Calculated properties

the gas-phase dissociative electron attachment e⁻ + ZrCl3(OSiMe3) → ZrCl2(OSiMe3)⁻ + Cl | B2GP-PLYP-D3(BJ)//ωB97X-D3(BJ) (remark: not checked against measurements) | 0 K thermochemical limit for the reaction 4.05 eV
bare TiN(100), surface Ti atom (bonded to 5 N, and to O of the adsorbate; 0.1 Å below the adsorbate-free surface's top heavy atom; one of 3 alike) beside intact adsorbed tricarbonyl(2,3-dimethylbutadiene)ruthenium, coverage 0.86 per nm² | RPBE ΔSCF on r2SCAN+rVV10 geometries (remark: its lab check passed, but had no case like this) | Ti 2p3/2 relative binding energy (substrate line set to zero) 0.17 eV
unsupported (111) nanosheet comprising 5 cationic layers of orthorhombic Pbcn-HfO₂, indexed using lattice constants 4.9 × 5.7 × 5.2 Å, uncoated, variable-cell relaxation in plane, as-cut area basis | r2SCAN+rVV10 (remark: not checked against measurements; the film left that phase as it relaxed, and what it became depends on the search) | mean interplanar spacing of cation planes 1 and 2 over both film surfaces, indexed from each surface inwards 2.830 Å | mean interplanar spacing of cation planes 2 and 3 over both film surfaces, indexed from each surface inwards 2.849 Å
InP, gallium replacing phosphorus, M_tot = 1 μ_B at q = -1, M_tot = 0 μ_B at q = -2 | HSE06 (remark: such barriers missed their lab check, and real ones can be far lower) | ΔEb for electron capture, q = -1 (classical, from potential energy curves along the configuration coordinate) 0.00 eV | Marcus electron-capture barrier, q = -1 0.00 eV | Marcus barrier for valence-band hole capture by the -2 charge state 0.68 eV
clean Si(001)-2×1, reaction PCl3(g) → PCl2* + Cl* (dissociative adsorption; the two halves go to opposite ends of two neighbouring dimers) at whichever two nearby dimer atoms give the lowest path (bare Si and bare Si), 2.36 nm² cell | r2SCAN+rVV10 (remark: this method missed its lab check on barriers) | activation energy with respect to the adsorbed reactant 0.40 eV | apparent activation energy (TS relative to the separated reactants) -0.59 eV | ΔE‡_rev 2.35 eV
SiZr₂ [I4/mcm], silicon antisite on the zirconium site | r2SCAN + defect scattering theory (remark: not checked against measurements) | orientationally averaged specific residual resistivity (dilute limit) 30.4 μΩ cm per at.% | residual resistivity increase per at.% of defects along [100], dilute limit 38.7 μΩ cm per at.% | c-axis residual resistivity per atomic percent in the dilute limit 13.7 μΩ cm per at.%
otherwise hydrogen-terminated Si(001) 2x1 surface, reaction SiH2Cl2(g) → SiH2Cl* + Cl* (dissociative adsorption; SiH2Cl goes to the As atom and Cl to the Si atom) at the two atoms of one dimer (bare Si and bare As), surface cell area 2.36 nm² | HSE06-D3(BJ)//r2SCAN+rVV10 (remark: r2SCAN+rVV10 missed its lab check on barriers; a barrierless path may exist; a lower path may exist) | activation energy with respect to the adsorbed reactant 0.60 eV | apparent activation energy (TS relative to the separated reactants) 0.13 eV | overall energy barrier (largest rise from any state to a later one) 0.60 eV
Si-terminated fluorite NiSi2(111) under a thin melt-quenched Si3N4 layer, 151 Å² surface cell, crystal cut with its topmost layer 0.78 Å above the adjacent (Ni) layer, covered by 51 atoms/nm², mean of 2 samples | r2SCAN + Boltzmann transport (remark: this method missed its lab check on pure metals; a learned potential made the layer) | complement of the specularity parameter, 1 - p (0 for specular scattering) 0.740 | (ρ − ρ_bulk)·d per surface of a thick film 22.44 μΩ cm nm
argutite (GeO₂), arsenic replacing oxygen | r2SCAN with HSE06 band edges (remark: an unsure finite-size correction; the host's gap may be too narrow; this method missed its lab check) | charge-state transition level (5+/3+) referenced to the VBM 1.83 eV | charge-state transition level (5+/3+) under the CBM 1.92 eV | charge-state transition level (3+/+) referenced to the VBM 2.52 eV | charge-state transition level (3+/+) under the CBM 1.23 eV
Zr(NMe2)4 adsorbed on hydroxylated anatase TiO2(001), with 4.7 terminal OH per nm², undissociated, 0.78 molecules/nm² | r2SCAN+rVV10 (remark: the real surface's reconstruction is left out; at best metastable, as a reacted form is lower in r2SCAN+rVV10) | distortion energy of the surface on adsorption 2.00 eV | molecular deformation energy on adsorption 1.65 eV | interaction energy of the deformed adsorbate and surface -5.77 eV | nonlocal correlation contribution to the adsorption energy (dispersion) -1.13 eV
surface-bound SiF₂ on silicon-terminated TaSi₂(101̄2) | r2SCAN+rVV10//rev-vdW-DF2 (remark: the same calculation in rev-vdW-DF2 missed its lab check on binding energies) | adsorption Gibbs free energy ΔG_ads(T, p) at T = 200 °C and p = 10 Pa, harmonic approximation -0.85 eV | adsorption Gibbs free energy ΔG_ads(T, p) at T = 300 °C and p = 10 Pa, harmonic approximation -0.61 eV | adsorption Gibbs free energy ΔG_ads(T, p) at T = 400 °C and p = 10 Pa, harmonic approximation -0.36 eV
shorted metal-ferroelectric-metal structure of Pca2_1 Hf₀.₅Zr₀.₅O₂(001) with Ti-terminated TiN(111) as top and bottom electrodes, 8 cation planes thick, ordered alloy, rock-salt TiN strained to fit the film, abrupt single-domain model, polarization counted from cubic fluorite, with Ti in place of all the outermost cations at its top interface, at the top electrode | PBEsol on r2SCAN+rVV10 geometries (remark: the same calculation in r2SCAN+rVV10 missed its lab check; sensitive to spin; includes any change in the interface's bonding) | ΔΦB for electrons (P away from electrode − P toward electrode) 0.52 eV
bare Ru(0001), reaction RuO4 → RuO4* (between the inhibitors) at a full inhibitor layer of ethanethiol (bound by EtSH → C2H5S* + ½ H2; 6.3 per nm²), 1.57 nm² cell | r2SCAN+rVV10 (remark: not checked against measurements; the inhibitors move aside, over an unknown barrier) | ΔE_rxn (separated reactants → adsorbed products) -2.57 eV
the gas-phase ion-pair formation e⁻ + AsMe2 → AsMe⁺ + CH3⁻ + e⁻ | CCSD(T)//ωB97X-D3(BJ) (remark: not checked against measurements) | 0 K thermochemical limit for the reaction 11.04 eV
[CaCl(OH)(H₂O)₄] species in an aqueous medium, S = 0 state in an octahedral environment | ωB97M-V/SMD//B3LYP-D4 with 12 explicit outer waters (remark: a species may have a lower form) | Σq_IAO(outer H2O) -0.01 e
solid Zr(C8H14NO2)2(OtBu)2 (C8H14NO2 has SMILES CC1(C)COC(C(C)(C)[O-])=N1), molecular crystal, P21/c, Z = 4 (primitive cell), ordered model of the disordered structure | rev-vdW-DF2 | D_calc 1.251 g cm⁻³ | length of the crystallographic unique axis 18.765 Å
GaInO₄Zn [P2/m], silicon replacing gallium complexed with a zinc vacancy, Ga and Zn ordered in rows, charge 0, spin 1/2, about C1 symmetry, nucleus: Si with 4 O at 1.62 to 1.68 Å, part of the defect, 5.26 Å from the atom with the most spin | DD-PBE0 on HSE06 geometries (remark: this charge is never the stable one) | ∫(ρ↑ − ρ↓) dV over the atom's Voronoi cell 0.000 electrons
amorphous indium gallium zinc oxide with an atomic ratio of In:Ga:Zn = 1:2:1, Ga atom (neighbours O at 1.80, 1.88, 1.88 and 1.89 Å; nearest metal Ga at 2.90 Å; 2.35 Å from the defect) at an O vacancy holding two H (charge +1; as H2; the missing O was bonded to 2 In, 1 Ga and 1 Zn; nearest metals Zn at 2.3 Å, In at 2.3 Å, In at 2.5 Å, Ga at 2.5 Å and In at 3.3 Å) | r2SCAN (remark: a learned potential made the glass; this form is never the stable one in HSE06) | site-projected s spin magnetisation (PAW sphere) 0.004 electrons | p component of the local spin magnetization in the PAW sphere 0.004 electrons | d-orbital spin population in the atom's PAW sphere 0.003 electrons
amorphous indium gallium zinc oxide with an atomic ratio of In:Ga:Zn = 3:1:1, O atom (bonded to 1 In and 2 Ga; 3.60 Å from the defect) at interstitial H (charge -1; as a hydroxyl; nearest metals In at 2.7 Å, In at 2.7 Å, In at 3.0 Å, In at 3.3 Å and In at 3.5 Å) | HSE06 on r2SCAN geometries (remark: such values missed their lab check; a learned potential made the glass; it may ionize in a larger cell; metals trap two of the electrons, and in HSE06 such forms are almost never as stable as charge +1) | oxygen-17 quadrupolar coupling C_Q 4.96 MHz
surface reaction SiI₂_ad → SiI_ad + I_ad on Si-precovered, Si-terminated C54-TiSi₂(111) (17.6 Si_ad nm⁻²), 1.36 nm² surface supercell | RPBE//rev-vdW-DF2 (remark: not checked against measurements; the surface itself rearranges; the layer rearranges into a lower form than its reference; the layer has a lower arrangement that the search missed; the search may have missed a lower arrangement of the layer) | ΔE_rxn (species adsorbed separately) -0.26 eV
clean NiSi(010) surface (indexed in Pnma with b as the shortest axis), surface Si atom (bonded to 4 Ni and Si, and to Mo of the adsorbate; level with the adsorbate-free surface's top heavy atom) beside reacted Mo(CO)6 (split into C5MoO5 (on Ni and Si) and CO (on Ni)), surface coverage 0.89 nm⁻² | PBEsol ΔSCF on r2SCAN+rVV10 geometries (remark: its lab check passed, but had no case like this; the thin slab distorts; the surface is metastable, as it has a lower form; other products may be lower) | BE(Si 2p3/2) relative to the Fermi edge with single-line experimental calibration 99.57 eV | Si 2p3/2 relative binding energy (substrate line set to zero) -0.20 eV
tetragonal polymorph of ZrO₂ (P42/nmc), εxx = εyy = 0% referred to the polar phase's (101) plane, this phase's own lowest-energy orientation | LDA (remark: not checked against measurements) | calculated bandgap energy 3.99 eV
Al₃Ti [I4/mmm], native aluminum interstitial, TiAl3 prototype, Pearson symbol tI8 | r2SCAN (remark: not checked against measurements) | defect formation energy (effective), E_f^eff, for the on-stoichiometry crystal at 300 °C 2.26 eV
the gas-phase dissociative ionization e⁻ + Hf(OMe)4(AsH3) → Hf(OMe)4 + AsH3⁺ + 2 e⁻ | PBE0-D3(BJ)//ωB97X-D3(BJ) (remark: not checked against measurements) | 0 K thermochemical limit for the reaction 9.77 eV